Task: estimate the r2SCAN ΔSCF on r2SCAN+rVV10 geometries result for a surface Ge atom (bonded to 3 Ge, and to N of the adsorbate; 0.5 Å below the adsorbate-free surface's top heavy atom) beside intact adsorbed SiMe3(NMe2) on bare Ge(100), with buckled dimers (p(2×2)) (coverage 0.78 per nm²) (remark: its lab check passed, but had no case like this; a 3p hole stands in for the 3d one).
Answer: Ge 3d5/2 XPS peak position on a binding-energy scale zeroed at the adsorbate-free surface's vacuum level and calibrated with one measured line 34.16 eV, EB(Ge 3d5/2) − EB(substrate Ge 3d5/2) 0.36 eV, Ge 3d5/2 initial-state shift vs. the substrate line 0.25 eV and Ge 3d5/2 XPS shift due to final-state effects, measured from the substrate's own peak 0.11 eV

Q: What does HSE06 ΔSCF on r2SCAN+rVV10 geometries give for a surface Ge atom (bonded to 2 H and 2 Ge; 0.1 Å above the adsorbate-free surface's top heavy atom) beside intact adsorbed O3 on Si0.5Ge0.5(100)(2×1) surface with one hydrogen atom bonded to each end of every dimer (at a coverage of 0.82/nm²) (remark: one random arrangement of the alloy; a 3p hole stands in for the 3d one; at best metastable, as a reacted form is lower; a bond of the surface opens)?
A: The Ge 3d5/2 XPS peak position on a binding-energy scale zeroed at the adsorbate-free surface's vacuum level and calibrated with one measured line is 34.10 eV and the EB(Ge 3d5/2) − EB(substrate Ge 3d5/2) is 0.41 eV.

Q: What does r2SCAN ΔSCF on r2SCAN+rVV10 geometries give for a Ge atom (bonded to 4 N) of gaseous tetrakis(dimethylamino)germane (Ge(NMe2)4) (molecule in isolation) (remark: a 3p hole stands in for the 3d one)?
A: The Ge 3d5/2 binding energy (referenced to the vacuum level, calibrated to one measured line) is 35.85 eV, the Ge 3d5/2 chemical shift referenced to the germanium atom bonded to 4 H in the free GeH4 molecule is -1.00 eV, the Ge 3d5/2 BE shift, initial-state part (reference: Ge bonded to 4 H in gas-phase GeH4) is -0.09 eV and the final-state effect on the Ge 3d5/2 core-electron binding energy shift from Ge bonded to 4 H in gaseous GeH4 is -0.91 eV.